Simulation summary

Formula; Symmetry; System; Method; Result
In₃Ga₂P₂Sb₃; C2, No. 5; (010) plane strained biaxially by +1.6%; DFT (r2SCAN); lowest optical phonon frequency at Γ (imaginary shown as negative) 61.96 cm-1
Nb₂W₃Al; R3̄m, No. 166; -; DFT (PBEsol); "lowest optical phonon frequency at Γ (imaginary shown as negative) 103.7 cm-1; phonon-limited basal-plane resistivity at 300 K 19.19 μΩ·cm; 300 K lattice-scattering resistivity along c 19.77 μΩ·cm; electron-phonon mass enhancement parameter λ 0.307; mean free path of electrons at 300 K 7.098 nm"
PbSnTe₂; R3m, No. 160; +1.2% [11̄00] uniaxial strain; DFT (r2SCAN); lowest optical phonon frequency at Γ (imaginary shown as negative) 38.37 cm-1
Ca₂AgCuP₂; P6̄m2, No. 187; -; DFT-LDA; lowest optical phonon frequency at Γ (imaginary shown as negative) 38.26 cm-1
Si₃C; R3̄m, No. 166; -; DFT (r2SCAN); lowest optical phonon frequency at Γ (imaginary shown as negative) 94.09 cm-1
Zn₄Pd₂GaAl; P6̄m2, No. 187; -; DFT (PBEsol); lowest optical phonon frequency at Γ (imaginary shown as negative) 53.24 cm-1
TaOCl₂Br; C2/m, No. 12; -; rVV10; lowest optical phonon frequency at Γ (imaginary shown as negative) 34.52 cm-1
TaNbAsBi; Pmm2; -; DFT (r2SCAN); lowest optical phonon frequency at Γ (imaginary shown as negative) 45.29 cm-1
Sc6Bi2SbS3; C2/m; -0.8% uniaxial strain along [010]; MACE-MPA-0 (machine-learned potential); lowest optical phonon frequency at Γ (imaginary shown as negative) 66.11 cm-1
La₃CuGe₃; Imm2, No. 44; (001) plane strained biaxially by -1%; DFT (r2SCAN); lowest optical phonon frequency at Γ (imaginary shown as negative) 55.00 cm-1
PdCu₄; I4/m, No. 87; +0.75% [001] uniaxial strain; DFT (r2SCAN); lowest optical phonon frequency at Γ (imaginary shown as negative) 144.5 cm-1
Zn₂SnO₄; I4₁/amd, No. 141; at 9 gigapascals; DFT (PBEsol); lowest optical phonon frequency at Γ (imaginary shown as negative) -82.03 cm-1